formula & space group & theory & DOS near EF (about ±0.4 eV) [states/eV per atom] & spin polarization near EF [%] & maximum local spin moment [μB] \\
\hline
gamma2-Mn5Al8 & R3m & MGGAC & 0.448 & -22.92 & 3.439 \\